First-principles data

Formula & Space group & System & Theory & Result \\
\hline
GdZrSb & I4/mmm, no. 139 & at p = 4 GPa & LDA (VWN) & mean density of states in a window of roughly ±0.2 eV centred on E$_F$ 0.982 states/eV per atom; spin polarization P close to the Fermi level -28.69 %; maximum site-projected spin moment 7.069 μ_B \\
Y$_3$Au & Cmcm, no. 63 & - & vdW-DF-C09 & mean density of states in a window of roughly ±0.2 eV centred on E$_F$ 1.449 states/eV per atom \\
Au$_2$HgSnS$_2$Te$_2$ & Fmm2, no. 42 & - & DFT-r2SCAN & mean density of states in a window of roughly ±0.2 eV centred on E$_F$ 0.085 states/eV per atom \\
Ni$_2$MoS$_2$Se$_4$ & P3m1, no. 156 & keeping the V$_2$MoS$_2$Se$_4$ lattice & DFT-HSE06 & mean density of states in a window of roughly ±0.2 eV centred on E$_F$ 0.362 states/eV per atom \\
W$_2$GaC & P6$_3$/mmc, no. 194 & - & DFT-PBEsol & mean density of states in a window of roughly ±0.2 eV centred on E$_F$ 0.527 states/eV per atom; Hill-averaged shear modulus G$_H$ 101.2 GPa; VRH-averaged elastic modulus E 263.5 GPa; C$_{11}$ 323.9 GPa; C$_{12}$ 114.3 GPa; C$_{13}$ 206.6 GPa \\
Na$_5$CuN$_2$ & I4/mmm, no. 139 & -0.5% strain applied along the [001] axis & mBEEF & mean density of states in a window of roughly ±0.2 eV centred on E$_F$ 0.305 states/eV per atom; energy relative to the unstrained structure 0.295 meV per atom; uniaxial stress σ (positive in tension) -0.529 GPa \\
MoPt$_2$ & Immm, no. 71 & at p = 12 GPa & revTPSS & mean density of states in a window of roughly ±0.2 eV centred on E$_F$ 0.578 states/eV per atom; mean carrier speed at the Fermi energy 5.612 10⁵ m/s \\
CoPtCuAl$_6$ & P4mm, no. 99 & - & BLYP & mean density of states in a window of roughly ±0.2 eV centred on E$_F$ 0.473 states/eV per atom \\